PBEsol gives a single Co adatom on the Cu(100) surface whose outermost layer is one-quarter Ag (remark: the same calculation in r2SCAN+rVV10 missed its lab check on metal adatoms; the added element's arrangement is assumed) an E_ads (vs. isolated atom, negative = bound) of -3.515 eV.